Formula, Space group, Functional, Shear modulus [GPa], Young's modulus of elasticity [GPa]
lutetium bismuth oxide LuBi3O6, "P21/m, no. 11", r²SCAN+U, 16, 42
RuSiAsP, "Pmc21, no. 26", PBEsol, 95, 236
Na2ZnGeTe4, "I-4, no. 82", r2SCAN, 5, 15
BaInAsTe, "P21/c, no. 14", r²SCAN+rVV10, 13, 33